Simulation summary

crystal; symmetry; theory; result
Y₇InN₇; P4/nmm; r2SCAN; atomic volume 15.8 Å^3/atom
Zn₇Be₂₄SnTe₃₂(110) surface; P-43m; r2SCAN; surface energy per unit area 0.29 J/m^2